Compound  Space group  Case  Method  Remark  Result
FrAu2CuSe2  C2/m, No. 12  -  PBEsol  -  volume 30.7 Å³/atom
Os2O5  C2/m, No. 12  -  LDA  doubtful: it includes the strain energy of another functional's geometry  formation energy -1.17 eV/atom
Tl2CdPbBr6  R3, No. 146  constrained to the Tl2SrPbBr6 lattice  HSE06  -  calculated smallest direct gap 3.392 eV
HgO  P3221, No. 154  -  r2SCAN  without LO-TO splitting  highest zone-center phonon 597 cm-1
InAsS  P21/m, No. 11  -  AM05  -  formation energy -0.34 eV/atom
YInO3  Pnma  +1.6% biaxial strain in the (010) plane  PET-OMat-S+D3(BJ) (machine-learned potential)  -  energy relative to the unstrained cell 4.598 meV/atom; mean in-plane stress, positive in tension 3.401 GPa
Ti2MoSi  Ama2, No. 40  -  PET-MAD-S 1.6 (machine-learned potential)  -  volume 14.9 Å³/atom
Cu3Ga  Pm-3m, No. 221  -  PBEsol+SOC  -  calculated band gap 0.00 eV